DFT results

| Crystal | Space group | Case | Theory | Computed smallest valence-to-conduction band gap at the same k-point [eV] |
|---|---|---|---|---|
| HfSn2SiO8 | Pmmm | (001) plane strained biaxially by +2%, remaining dimensions unchanged | HSE06@PBE | 3.137 |